[DFT (r2SCAN)] AlLaZn2 (space group Cmcm, #63): states at the Fermi level per eV per atom of its element (La 5d) = 0.59, states at the Fermi level per eV per atom of its element (La 4f) = 0.054, states at the Fermi level per eV per atom of its element (Zn 3d) = 0.006, states at the Fermi level per eV per atom of its element (Al 3p) = 0.18
[DFT (r2SCAN)] Er2Mg2Ru (space group I4/mmm, #139): states at the Fermi level per eV per atom of its element (Er 5d) = 0.46, states at the Fermi level per eV per atom of its element (Ru 4d) = 0.37
[DFT (r2SCAN)] BaZnSn (space group P63/mmc): states at the Fermi level per eV per atom of its element (Ba 5d) = 0.33, states at the Fermi level per eV per atom of its element (Zn 3d) = 0.003, states at the Fermi level per eV per atom of its element (Sn 5s) = 0.004, states at the Fermi level per eV per atom of its element (Sn 5p) = 0.17
[DFT (r2SCAN)] GeRuY (space group I4/mmm, #139): states at the Fermi level per eV per atom of its element (Y 4d) = 0.25, states at the Fermi level per eV per atom of its element (Ru 4d) = 0.57, states at the Fermi level per eV per atom of its element (Ge 4s) = 0.010, states at the Fermi level per eV per atom of its element (Ge 4p) = 0.18
[DFT (r2SCAN)] Au2Ni4Si7 (space group C2/m, #12): states at the Fermi level per eV per atom of its element (Ni 3d) = 0.12, states at the Fermi level per eV per atom of its element (Au 5d) = 0.045, states at the Fermi level per eV per atom of its element (Si 3p) = 0.12
[DFT (r2SCAN)] TaMn2Pt3 (space group P4/mmm): states at the Fermi level per eV per atom of its element (Ta 5d) = 0.60, states at the Fermi level per eV per atom of its element (Mn 3d) = 0.083, states at the Fermi level per eV per atom of its element (Pt 5d) = 0.12
[DFT (r2SCAN)] Au5Cu (space group P4/mmm, #123): states at the Fermi level per eV per atom of its element (Cu 3d) = 0.11, states at the Fermi level per eV per atom of its element (Au 5d) = 0.087
[DFT (r2SCAN)] Ga8Rh3Y3 (space group Immm, #71): states at the Fermi level per eV per atom of its element (Y 4d) = 0.59, states at the Fermi level per eV per atom of its element (Rh 4d) = 0.69, states at the Fermi level per eV per atom of its element (Ga 4s) = 0.031, states at the Fermi level per eV per atom of its element (Ga 4p) = 0.33
[DFT (r2SCAN)] bcc molybdenum: states at the Fermi level per eV per atom of its element (Mo 4d) = 0.48
[DFT (r2SCAN)] CoGaInLa2 (space group P4/mmm, #123): states at the Fermi level per eV per atom of its element (La 5d) = 0.50, states at the Fermi level per eV per atom of its element (La 4f) = 0.066, states at the Fermi level per eV per atom of its element (Co 3d) = 0.31, states at the Fermi level per eV per atom of its element (In 5s) = 0.034, states at the Fermi level per eV per atom of its element (In 5p) = 0.72, states at the Fermi level per eV per atom of its element (Ga 4s) = 0.037
[DFT (r2SCAN)] GaTmZn (space group P63/mmc, #194): states at the Fermi level per eV per atom of its element (Tm 5d) = 0.76, states at the Fermi level per eV per atom of its element (Zn 3d) = 0.017, states at the Fermi level per eV per atom of its element (Ga 4s) = 0.007, states at the Fermi level per eV per atom of its element (Ga 4p) = 0.23
[DFT (r2SCAN)] Sc2YZn (space group Immm, #71): states at the Fermi level per eV per atom of its element (Y 4d) = 1.18, states at the Fermi level per eV per atom of its element (Sc 3d) = 1.17, states at the Fermi level per eV per atom of its element (Zn 3d) = 0.020
[r2SCAN+rVV10] RuTe6V2 (space group C2/c, #15): states at the Fermi level per eV per atom of its element (Ru 4d) = 0.68, states at the Fermi level per eV per atom of its element (V 3d) = 0.41, states at the Fermi level per eV per atom of its element (Te 5s) = 0.008, states at the Fermi level per eV per atom of its element (Te 5p) = 0.16
[DFT (r2SCAN)] Ba2Ag3AlSn4 (space group P-4m2): states at the Fermi level per eV per atom of its element (Ba 5d) = 0.40, states at the Fermi level per eV per atom of its element (Ag 4d) = 0.085, states at the Fermi level per eV per atom of its element (Al 3p) = 0.12, states at the Fermi level per eV per atom of its element (Sn 5s) = 0.048, states at the Fermi level per eV per atom of its element (Sn 5p) = 0.59
[DFT (r2SCAN)] AsCoGePt (space group P3m1, #156): states at the Fermi level per eV per atom of its element (Co 3d) = 0.82, states at the Fermi level per eV per atom of its element (Pt 5d) = 0.25, states at the Fermi level per eV per atom of its element (Ge 4s) = 0.043, states at the Fermi level per eV per atom of its element (Ge 4p) = 0.25, states at the Fermi level per eV per atom of its element (As 4s) = 0.049, states at the Fermi level per eV per atom of its element (As 4p) = 0.35
[DFT (r2SCAN)] Mg2ZnIn3 (space group Cm): states at the Fermi level per eV per atom of its element (Zn 3d) = 0.008, states at the Fermi level per eV per atom of its element (In 5s) = 0.097, states at the Fermi level per eV per atom of its element (In 5p) = 0.40